[HSE06 hybrid DFT] Ta2W2Co in I4/mmm (remark: not the ground state): density of states within about 0.2 eV of the Fermi level = 0.352 states/eV per atom, spin polarisation near the Fermi level = 45.24 %, shear modulus (Hill average) = 118.3 GPa, Young's modulus (Hill average) = 306.4 GPa, elastic constant C11 = 419.7 GPa, elastic constant C12 = 177.6 GPa
[OFR2] Ca4CdSn2 in R-3m, under an applied pressure of 8 GPa: density of states within about 0.2 eV of the Fermi level = 0.253 states/eV per atom
[HSE06 hybrid DFT] TiPt in R-3m: density of states within about 0.2 eV of the Fermi level = 0.799 states/eV per atom, mean Fermi velocity = 4.996 10⁵ m/s
[rSCAN] NaCl-type indium monoselenide, under an applied pressure of 1.5 GPa: density of states within about 0.2 eV of the Fermi level = 0.472 states/eV per atom, mean Fermi velocity = 8.680 10⁵ m/s